Relaxed structures from a DFT study of a Si vacancy near the interface of pseudomorphic Ge on Si(001)

They can include metastable forms and reference structures, such as a clean host or a free molecule. Learned potentials proposed many of the starting structures, and made any amorphous part.

A periodic cell (Ge120Si119, charge -2), relaxed in r2SCAN:
239
Lattice="12.174 0 0 0 12.174 0 0 0 33.8162" pbc="T T T"
Ge 7.912 0.608 0.716
Ge 11.564 1.826 0.715
Ge 3.044 3.043 0.716
Ge 6.695 4.261 0.715
Ge 10.346 5.479 0.716
Ge 1.826 6.697 0.716
Ge 5.478 7.914 0.716
Ge 9.129 9.131 0.715
Ge 0.608 10.348 0.716
Ge 4.26 11.565 0.715
Ge 12.173 0 2.183
Ge 3.652 1.217 2.182
Ge 7.304 2.435 2.182
Ge 10.955 3.652 2.181
Ge 2.435 4.87 2.181
Ge 6.086 6.088 2.182
Ge 9.738 7.305 2.182
Ge 1.217 8.523 2.183
Ge 4.87 9.741 2.183
Ge 8.52 10.956 2.183
Ge 1.825 0.609 3.642
Ge 5.478 1.826 3.642
Ge 9.129 3.044 3.642
Ge 0.608 4.261 3.639
Ge 4.26 5.479 3.642
Ge 7.912 6.697 3.642
Ge 11.565 7.914 3.642
Ge 3.044 9.132 3.643
Ge 6.695 10.349 3.645
Ge 10.346 11.565 3.643
Ge 6.087 0.002 5.109
Ge 9.737 1.218 5.106
Ge 1.215 2.436 5.103
Ge 4.869 3.652 5.104
Ge 8.521 4.872 5.104
Ge 0.001 6.087 5.103
Ge 3.654 7.306 5.106
Ge 7.303 8.521 5.108
Ge 10.956 9.74 5.107
Ge 2.435 10.957 5.107
Ge 7.913 0.613 6.572
Ge 11.563 1.825 6.566
Ge 3.041 3.044 6.564
Ge 6.695 4.262 6.565
Ge 10.35 5.48 6.564
Ge 1.827 6.699 6.566
Ge 5.478 7.912 6.572
Ge 9.129 9.132 6.569
Ge 0.608 10.349 6.568
Ge 4.261 11.566 6.569
Ge 0 0.001 8.031
Ge 3.648 1.22 8.029
Ge 7.306 2.443 8.035
Ge 10.955 3.653 8.026
Ge 2.435 4.871 8.026
Ge 6.085 6.082 8.034
Ge 9.742 7.304 8.029
Ge 1.217 8.523 8.031
Ge 4.869 9.739 8.033
Ge 8.522 10.959 8.033
Ge 1.826 0.606 9.495
Ge 5.474 1.832 9.489
Ge 9.133 3.055 9.499
Ge 0.608 4.262 9.484
Ge 4.257 5.47 9.498
Ge 7.917 6.692 9.489
Ge 11.565 7.919 9.495
Ge 3.043 9.132 9.495
Ge 6.696 10.349 9.495
Ge 10.348 11.567 9.495
Ge 6.081 0.007 10.95
Ge 1.217 2.44 10.948
Ge 0 6.085 10.948
Ge 9.741 1.226 10.953
Ge 4.857 3.643 10.97
Ge 8.534 4.884 10.972
Ge 3.65 7.299 10.953
Ge 7.311 8.517 10.95
Ge 10.964 9.746 10.962
Ge 2.428 10.953 10.961
Ge 7.909 0.616 12.408
Ge 11.567 1.839 12.41
Ge 3.032 3.012 12.438
Ge 6.695 4.263 12.417
Ge 10.36 5.516 12.441
Ge 1.823 6.687 12.411
Ge 5.483 7.909 12.407
Ge 9.131 9.136 12.419
Ge 0.609 10.35 12.438
Ge 4.261 11.563 12.418
Ge 12.161 0.023 13.883
Ge 3.592 1.163 13.918
Ge 7.287 2.43 13.878
Ge 10.957 3.666 13.878
Ge 2.433 4.86 13.878
Ge 6.104 6.095 13.878
Ge 9.802 7.366 13.924
Ge 1.23 8.504 13.884
Ge 4.875 9.73 13.867
Ge 8.519 10.968 13.868
Ge 5.448 1.799 15.328
Ge 9.119 3.05 15.329
Ge 4.271 5.476 15.33
Ge 7.943 6.726 15.329
Ge 3.046 9.17 15.337
Ge 6.696 10.349 15.325
Ge 10.348 11.529 15.34
Ge 1.797 0.456 15.431
Ge 0.608 4.263 15.353
Ge 11.597 8.075 15.439
Ge 9.706 1.206 16.768
Ge 1.176 2.379 16.79
Ge 4.854 3.636 16.785
Ge 8.536 4.888 16.785
Ge 0.04 6.146 16.791
Ge 3.683 7.319 16.77
Ge 7.413 8.57 16.8
Ge 5.978 12.128 16.799
Ge 11.357 10.042 16.999
Ge 2.039 10.667 16.983
Si 7.86 0.584 18.168
Si 11.546 1.719 18.222
Si 3.009 3.034 18.178
Si 6.695 4.261 18.171
Si 10.381 5.489 18.179
Si 1.843 6.804 18.225
Si 5.53 7.939 18.169
Si 9.312 9.215 18.156
Si 4.078 11.482 18.152
Si 1.248 8.794 19.393
Si 12.133 11.898 19.386
Si 3.588 1.173 19.514
Si 7.282 2.422 19.521
Si 10.96 3.622 19.507
Si 2.429 4.9 19.508
Si 6.107 6.1 19.521
Si 9.8 7.348 19.516
Si 4.856 9.737 19.537
Si 8.53 10.958 19.538
Si 1.721 0.534 20.804
Si 11.667 7.981 20.809
Si 5.439 1.804 20.862
Si 9.124 3.04 20.873
Si 0.608 4.26 20.873
Si 4.265 5.48 20.873
Si 7.95 6.716 20.863
Si 3.03 9.097 20.882
Si 6.693 10.348 20.873
Si 10.357 11.595 20.882
Si 9.728 1.223 22.246
Si 1.204 2.394 22.195
Si 4.861 3.643 22.225
Si 8.528 4.878 22.225
Si 0.01 6.123 22.199
Si 3.661 7.297 22.247
Si 7.308 8.523 22.236
Si 10.957 9.743 22.217
Si 2.431 10.95 22.216
Si 6.08 12.172 22.236
Si 7.904 0.614 23.599
Si 11.563 1.831 23.591
Si 3.024 3.028 23.573
Si 6.694 4.26 23.582
Si 10.364 5.491 23.575
Si 1.826 6.689 23.591
Si 5.485 7.906 23.6
Si 9.14 9.13 23.588
Si 0.607 10.347 23.585
Si 4.247 11.565 23.588
Si 12.173 -0.001 24.949
Si 10.96 3.661 24.946
Si 2.429 4.858 24.945
Si 1.216 8.521 24.949
Si 3.649 1.218 24.951
Si 7.298 2.44 24.957
Si 6.091 6.08 24.958
Si 9.739 7.302 24.951
Si 4.867 9.74 24.95
Si 8.521 10.955 24.95
Si 1.823 0.609 26.314
Si 5.471 1.831 26.317
Si 9.133 3.047 26.31
Si 0.608 4.26 26.316
Si 4.256 5.472 26.31
Si 7.918 6.689 26.318
Si 11.566 7.912 26.313
Si 3.042 9.129 26.313
Si 6.694 10.348 26.312
Si 10.347 11.566 26.313
Si 6.086 0.001 27.675
Si 9.738 1.219 27.674
Si 1.215 2.434 27.678
Si 4.865 3.654 27.681
Si 8.525 4.867 27.682
Si 0.001 6.087 27.678
Si 3.651 7.301 27.674
Si 7.303 8.52 27.675
Si 10.955 9.739 27.676
Si 2.434 10.956 27.675
Si 7.912 0.61 29.038
Si 11.563 1.826 29.04
Si 3.04 3.044 29.043
Si 6.695 4.26 29.041
Si 10.35 5.477 29.043
Si 1.826 6.695 29.04
Si 5.477 7.911 29.037
Si 9.129 9.13 29.038
Si 0.608 10.348 29.039
Si 4.26 11.565 29.038
Si 12.172 -0.001 30.402
Si 3.651 1.217 30.403
Si 7.303 2.434 30.403
Si 10.957 3.651 30.406
Si 2.433 4.87 30.405
Si 6.086 6.087 30.403
Si 9.739 7.304 30.403
Si 1.217 8.522 30.403
Si 4.869 9.738 30.4
Si 8.52 10.957 30.401
Si 1.825 0.608 31.767
Si 5.477 1.825 31.767
Si 9.129 3.043 31.767
Si 0.608 4.261 31.77
Si 4.26 5.479 31.767
Si 7.912 6.696 31.767
Si 11.565 7.913 31.767
Si 3.043 9.131 31.766
Si 6.695 10.348 31.765
Si 10.346 11.565 31.766
Si 6.086 -0.001 33.125
Si 9.738 1.217 33.125
Si 1.217 2.434 33.126
Si 4.869 3.652 33.125
Si 8.521 4.87 33.125
Si -0.001 6.088 33.126
Si 3.652 7.305 33.125
Si 7.304 8.522 33.124
Si 10.956 9.739 33.125
Si 2.434 10.956 33.125

A periodic cell (Ge120Si119), relaxed in r2SCAN:
239
Lattice="12.174 0 0 0 12.174 0 0 0 33.8162" pbc="T T T"
Ge 7.911 0.607 0.715
Ge 11.564 1.826 0.715
Ge 3.044 3.044 0.715
Ge 6.695 4.261 0.715
Ge 10.346 5.479 0.715
Ge 1.826 6.697 0.715
Ge 5.479 7.915 0.715
Ge 9.129 9.131 0.715
Ge 0.608 10.348 0.715
Ge 4.261 11.566 0.715
Ge -0.001 0.001 2.183
Ge 3.653 1.218 2.183
Ge 7.304 2.435 2.182
Ge 10.954 3.652 2.182
Ge 2.435 4.87 2.182
Ge 6.086 6.088 2.182
Ge 9.736 7.305 2.183
Ge 1.216 8.522 2.183
Ge 4.87 9.741 2.185
Ge 8.52 10.956 2.185
Ge 1.827 0.609 3.642
Ge 5.479 1.827 3.645
Ge 9.128 3.045 3.645
Ge 0.608 4.261 3.641
Ge 4.261 5.478 3.645
Ge 7.91 6.697 3.645
Ge 11.563 7.914 3.642
Ge 3.043 9.13 3.643
Ge 6.695 10.349 3.649
Ge 10.347 11.567 3.643
Ge 6.091 0.005 5.114
Ge 9.739 1.22 5.109
Ge 1.219 2.437 5.105
Ge 4.87 3.653 5.111
Ge 8.518 4.87 5.11
Ge 12.17 6.086 5.105
Ge 3.65 7.304 5.109
Ge 7.299 8.518 5.113
Ge 10.953 9.74 5.106
Ge 2.436 10.957 5.106
Ge 7.916 0.616 6.58
Ge 11.568 1.828 6.569
Ge 3.043 3.043 6.572
Ge 6.695 4.262 6.58
Ge 10.346 5.48 6.571
Ge 1.822 6.695 6.568
Ge 5.473 7.907 6.579
Ge 9.127 9.133 6.57
Ge 0.608 10.349 6.566
Ge 4.263 11.564 6.57
Ge 0.001 0.001 8.03
Ge 3.653 1.216 8.033
Ge 10.96 3.653 8.035
Ge 2.428 4.87 8.034
Ge 9.736 7.307 8.033
Ge 1.214 8.522 8.03
Ge 4.868 9.738 8.038
Ge 8.521 10.959 8.038
Ge 7.314 2.445 8.052
Ge 6.074 6.079 8.052
Ge 1.826 0.605 9.495
Ge 5.477 1.825 9.5
Ge 9.146 3.057 9.518
Ge 0.607 4.261 9.504
Ge 4.242 5.466 9.517
Ge 7.912 6.698 9.499
Ge 11.563 7.918 9.494
Ge 3.039 9.131 9.494
Ge 6.695 10.348 9.504
Ge 10.35 11.566 9.494
Ge 6.084 0 10.967
Ge 9.748 1.214 10.965
Ge 1.215 2.428 10.962
Ge 4.846 3.627 10.98
Ge 8.542 4.896 10.98
Ge -0.001 6.095 10.962
Ge 3.64 7.308 10.965
Ge 7.305 8.522 10.967
Ge 10.965 9.745 10.962
Ge 2.424 10.952 10.962
Ge 7.917 0.607 12.422
Ge 11.57 1.821 12.434
Ge 6.694 4.261 12.4
Ge 1.818 6.701 12.434
Ge 5.472 7.915 12.422
Ge 9.143 9.135 12.428
Ge 0.608 10.348 12.441
Ge 4.247 11.56 12.428
Ge 3.02 2.988 12.464
Ge 10.368 5.534 12.464
Ge 7.277 2.435 13.858
Ge 10.949 3.662 13.873
Ge 2.439 4.86 13.873
Ge 6.112 6.087 13.859
Ge 1.218 8.527 13.919
Ge 4.86 9.74 13.885
Ge 8.529 10.956 13.885
Ge 12.171 12.17 13.918
Ge 3.584 1.133 13.962
Ge 9.805 7.389 13.961
Ge 5.454 1.803 15.326
Ge 9.096 3.072 15.308
Ge 0.607 4.261 15.326
Ge 4.292 5.451 15.308
Ge 7.935 6.72 15.326
Ge 6.695 10.348 15.32
Ge 3.042 9.146 15.382
Ge 10.347 11.551 15.382
Ge 1.774 0.426 15.506
Ge 11.614 8.097 15.505
Ge 9.681 1.246 16.755
Ge 1.182 2.403 16.788
Ge 4.865 3.633 16.783
Ge 8.524 4.89 16.783
Ge 0.032 6.12 16.788
Ge 3.708 7.276 16.755
Ge 7.359 8.551 16.778
Ge 6.03 12.145 16.777
Ge 11.196 10.037 17.114
Ge 2.193 10.66 17.116
Si 7.868 0.601 18.177
Si 11.507 1.822 18.178
Si 3.026 3.022 18.171
Si 6.695 4.261 18.175
Si 10.364 5.5 18.171
Si 1.883 6.7 18.178
Si 5.522 7.921 18.177
Si 9.194 9.191 18.188
Si 4.196 11.506 18.188
Si 1.33 8.69 19.289
Si 12.062 12.007 19.288
Si 3.617 1.181 19.515
Si 7.279 2.43 19.526
Si 10.938 3.665 19.525
Si 2.452 4.857 19.525
Si 6.111 6.092 19.527
Si 9.773 7.341 19.515
Si 4.902 9.732 19.547
Si 8.489 10.965 19.547
Si 1.723 0.51 20.74
Si 11.667 8.013 20.741
Si 3.046 9.121 20.844
Si 10.346 11.576 20.843
Si 5.447 1.814 20.877
Si 9.114 3.048 20.879
Si 0.608 4.261 20.866
Si 4.277 5.475 20.879
Si 7.944 6.709 20.877
Si 6.696 10.348 20.913
Si 6.073 0.004 22.248
Si 9.739 1.22 22.221
Si 1.188 2.374 22.161
Si 4.866 3.644 22.237
Si 8.525 4.879 22.237
Si 0.029 6.148 22.161
Si 3.652 7.303 22.221
Si 7.318 8.519 22.248
Si 10.974 9.747 22.189
Si 2.417 10.95 22.19
Si 7.914 0.609 23.588
Si 11.564 1.823 23.577
Si 3.015 3.012 23.55
Si 6.696 4.261 23.595
Si 10.376 5.51 23.551
Si 1.827 6.7 23.577
Si 5.478 7.914 23.589
Si 9.158 9.13 23.578
Si 0.608 10.348 23.574
Si 4.233 11.567 23.578
Si 3.641 1.216 24.945
Si 10.97 3.67 24.922
Si 2.421 4.852 24.921
Si 9.75 7.307 24.944
Si 1.217 8.525 24.943
Si 4.86 9.743 24.942
Si 8.531 10.954 24.942
Si 0 12.172 24.943
Si 7.309 2.436 24.951
Si 6.082 6.087 24.951
Si 1.821 0.608 26.312
Si 5.475 1.826 26.304
Si 9.143 3.055 26.296
Si 0.609 4.261 26.306
Si 4.248 5.467 26.296
Si 7.917 6.697 26.304
Si 11.57 7.914 26.312
Si 3.04 9.129 26.31
Si 6.696 10.348 26.298
Si 10.351 11.567 26.309
Si 6.087 0 27.666
Si 9.744 1.226 27.666
Si 1.215 2.436 27.673
Si 4.866 3.651 27.669
Si 8.524 4.872 27.669
Si 0.002 6.087 27.673
Si 3.646 7.296 27.665
Si 7.303 8.523 27.666
Si 10.957 9.741 27.674
Si 2.434 10.956 27.674
Si 7.915 0.614 29.028
Si 11.565 1.828 29.038
Si 3.042 3.043 29.036
Si 6.695 4.261 29.03
Si 10.348 5.479 29.036
Si 1.826 6.694 29.038
Si 5.476 7.908 29.027
Si 9.129 9.132 29.033
Si 0.608 10.348 29.038
Si 4.262 11.565 29.033
Si 0 0.001 30.401
Si 3.652 1.216 30.399
Si 7.303 2.436 30.396
Si 10.955 3.654 30.402
Si 2.435 4.869 30.402
Si 6.087 6.087 30.396
Si 9.738 7.306 30.399
Si 1.217 8.522 30.401
Si 4.869 9.736 30.395
Si 8.522 10.96 30.395
Si 1.827 0.609 31.765
Si 5.478 1.827 31.763
Si 9.129 3.044 31.764
Si 0.608 4.261 31.766
Si 4.262 5.479 31.764
Si 7.912 6.696 31.763
Si 11.564 7.914 31.765
Si 3.044 9.131 31.764
Si 6.695 10.348 31.759
Si 10.346 11.566 31.764
Si 6.086 -0.001 33.121
Si 9.737 1.217 33.124
Si 1.217 2.435 33.125
Si 4.87 3.652 33.123
Si 8.52 4.87 33.123
Si 12.173 6.088 33.125
Si 3.653 7.305 33.124
Si 7.304 8.524 33.122
Si 10.955 9.74 33.124
Si 2.435 10.957 33.124

A periodic cell (Ge120Si119, charge +1, net moment 1 μB), relaxed in r2SCAN:
239
Lattice="12.174 0 0 0 12.174 0 0 0 33.8162" pbc="T T T"
Ge 7.912 0.609 0.712
Ge 11.564 1.827 0.713
Ge 3.042 3.045 0.713
Ge 6.694 4.262 0.712
Ge 10.346 5.479 0.713
Ge 1.824 6.697 0.713
Ge 5.476 7.915 0.713
Ge 9.129 9.132 0.712
Ge 0.607 10.349 0.713
Ge 4.26 11.566 0.712
Ge 12.172 0.001 2.178
Ge 3.651 1.219 2.177
Ge 7.303 2.436 2.176
Ge 10.955 3.653 2.177
Ge 2.432 4.871 2.177
Ge 6.084 6.088 2.176
Ge 9.736 7.305 2.177
Ge 1.215 8.523 2.178
Ge 4.867 9.741 2.178
Ge 8.52 10.957 2.178
Ge 1.825 0.611 3.634
Ge 5.478 1.828 3.633
Ge 9.129 3.044 3.633
Ge 0.606 4.263 3.634
Ge 4.258 5.481 3.633
Ge 7.909 6.697 3.633
Ge 11.562 7.915 3.634
Ge 3.041 9.133 3.634
Ge 6.694 10.35 3.634
Ge 10.346 11.567 3.635
Ge 6.088 0.004 5.097
Ge 9.738 1.22 5.098
Ge 1.218 2.438 5.097
Ge 4.868 3.655 5.096
Ge 8.518 4.871 5.095
Ge 12.168 6.088 5.097
Ge 3.649 7.306 5.097
Ge 7.299 8.522 5.098
Ge 10.954 9.74 5.098
Ge 2.433 10.96 5.098
Ge 7.912 0.613 6.558
Ge 11.565 1.828 6.554
Ge 3.044 3.044 6.556
Ge 6.693 4.263 6.554
Ge 10.342 5.481 6.555
Ge 1.822 6.699 6.553
Ge 5.475 7.913 6.558
Ge 9.126 9.131 6.553
Ge 0.607 10.35 6.555
Ge 4.262 11.569 6.553
Ge 0 0.004 8.02
Ge 3.657 1.22 8.022
Ge 7.305 2.442 8.024
Ge 10.954 3.655 8.017
Ge 2.432 4.873 8.017
Ge 6.082 6.085 8.024
Ge 9.73 7.307 8.022
Ge 1.213 8.523 8.019
Ge 4.867 9.743 8.02
Ge 8.521 10.958 8.02
Ge 1.829 0.609 9.476
Ge 5.481 1.828 9.485
Ge 9.128 3.056 9.481
Ge 0.607 4.263 9.473
Ge 4.259 5.47 9.481
Ge 7.907 6.698 9.485
Ge 11.559 7.918 9.476
Ge 3.043 9.132 9.476
Ge 6.695 10.35 9.481
Ge 10.346 11.568 9.476
Ge 9.732 1.224 10.937
Ge 1.217 2.439 10.937
Ge 12.171 6.089 10.938
Ge 3.655 7.304 10.938
Ge 10.96 9.745 10.944
Ge 2.429 10.956 10.944
Ge 6.097 0 10.953
Ge 4.861 3.645 10.957
Ge 8.526 4.883 10.958
Ge 7.291 8.527 10.954
Ge 7.926 0.606 12.418
Ge 11.556 1.843 12.385
Ge 3.031 3.025 12.416
Ge 6.694 4.263 12.404
Ge 10.358 5.5 12.417
Ge 1.833 6.683 12.386
Ge 5.463 7.918 12.419
Ge 9.131 9.136 12.405
Ge 0.608 10.35 12.414
Ge 4.259 11.562 12.406
Ge 12.153 0.024 13.854
Ge 3.623 1.185 13.889
Ge 7.29 2.431 13.868
Ge 10.95 3.658 13.864
Ge 2.439 4.869 13.864
Ge 6.099 6.095 13.869
Ge 9.767 7.341 13.891
Ge 1.235 8.504 13.856
Ge 4.849 9.751 13.891
Ge 8.539 10.949 13.889
Ge 5.453 1.814 15.325
Ge 9.12 3.039 15.318
Ge 0.608 4.263 15.313
Ge 4.269 5.486 15.319
Ge 7.937 6.71 15.326
Ge 6.696 10.349 15.335
Ge 1.79 0.538 15.367
Ge 11.601 7.987 15.369
Ge 2.995 9.178 15.372
Ge 10.394 11.52 15.368
Ge 9.697 1.195 16.77
Ge 1.188 2.42 16.771
Ge 4.858 3.652 16.782
Ge 8.533 4.873 16.782
Ge 0.028 6.107 16.774
Ge 3.693 7.331 16.773
Ge 7.421 8.562 16.79
Ge 5.97 12.136 16.789
Ge 11.353 9.881 16.932
Ge 2.033 10.825 16.934
Si 7.849 0.583 18.176
Si 11.54 1.79 18.179
Si 3.019 3.039 18.174
Si 6.696 4.261 18.177
Si 10.373 5.48 18.174
Si 1.854 6.729 18.182
Si 5.544 7.938 18.177
Si 9.318 9.19 18.176
Si 4.074 11.505 18.175
Si 3.623 1.205 19.527
Si 7.291 2.427 19.527
Si 10.956 3.643 19.527
Si 2.437 4.877 19.528
Si 6.101 6.094 19.527
Si 9.77 7.316 19.527
Si 1.217 8.565 19.497
Si 4.857 9.74 19.526
Si 8.535 10.955 19.526
Si 0.005 12.121 19.482
Si 1.798 0.588 20.869
Si 5.464 1.817 20.88
Si 9.128 3.034 20.882
Si 0.61 4.259 20.883
Si 4.266 5.484 20.882
Si 7.93 6.703 20.88
Si 11.594 7.926 20.875
Si 3.031 9.129 20.877
Si 6.697 10.347 20.876
Si 10.368 11.562 20.871
Si 9.749 1.215 22.241
Si 1.209 2.425 22.238
Si 4.866 3.65 22.239
Si 8.527 4.869 22.239
Si 0.008 6.089 22.242
Si 3.646 7.303 22.244
Si 7.303 8.522 22.241
Si 10.959 9.739 22.241
Si 2.434 10.955 22.242
Si 6.089 12.172 22.24
Si 7.917 0.606 23.599
Si 11.566 1.825 23.607
Si 3.042 3.038 23.597
Si 6.697 4.26 23.597
Si 10.351 5.478 23.6
Si 1.828 6.693 23.608
Si 5.477 7.913 23.601
Si 9.131 9.131 23.601
Si 0.61 10.346 23.604
Si 4.262 11.563 23.601
Si 3.654 1.216 24.962
Si 7.307 2.434 24.959
Si 10.958 3.653 24.965
Si 2.434 4.863 24.963
Si 6.086 6.084 24.96
Si 9.738 7.303 24.961
Si 1.217 8.521 24.966
Si 4.87 9.738 24.963
Si 8.522 10.955 24.963
Si 0.002 12.172 24.966
Si 1.828 0.608 26.324
Si 5.48 1.826 26.322
Si 9.131 3.043 26.323
Si 0.609 4.259 26.326
Si 4.262 5.475 26.323
Si 7.912 6.694 26.322
Si 11.564 7.912 26.324
Si 3.044 9.129 26.325
Si 6.696 10.347 26.324
Si 10.348 11.564 26.325
Si 6.087 0 27.684
Si 9.739 1.217 27.685
Si 1.218 2.433 27.686
Si 4.87 3.651 27.685
Si 8.521 4.869 27.685
Si -0.001 6.086 27.686
Si 3.652 7.302 27.684
Si 7.304 8.52 27.684
Si 10.955 9.738 27.685
Si 2.436 10.956 27.686
Si 7.913 0.609 29.046
Si 11.565 1.825 29.046
Si 3.044 3.043 29.046
Si 6.696 4.261 29.047
Si 10.347 5.478 29.046
Si 1.826 6.695 29.046
Si 5.478 7.912 29.045
Si 9.129 9.13 29.046
Si 0.608 10.348 29.045
Si 4.261 11.566 29.046
Si -0.001 -0.001 30.407
Si 3.652 1.217 30.407
Si 7.304 2.434 30.407
Si 10.956 3.652 30.407
Si 2.434 4.869 30.407
Si 6.086 6.087 30.407
Si 9.738 7.304 30.407
Si 1.217 8.522 30.407
Si 4.869 9.739 30.406
Si 8.521 10.956 30.406
Si 1.825 0.609 31.769
Si 5.477 1.827 31.769
Si 9.13 3.043 31.769
Si 0.608 4.261 31.769
Si 4.26 5.479 31.769
Si 7.912 6.696 31.769
Si 11.564 7.913 31.769
Si 3.042 9.131 31.768
Si 6.695 10.348 31.768
Si 10.347 11.565 31.768
Si 6.086 0 33.125
Si 9.738 1.217 33.125
Si 1.216 2.435 33.125
Si 4.868 3.653 33.125
Si 8.52 4.87 33.125
Si 12.172 6.088 33.125
Si 3.65 7.305 33.125
Si 7.302 8.522 33.126
Si 10.955 9.739 33.125
Si 2.433 10.957 33.126
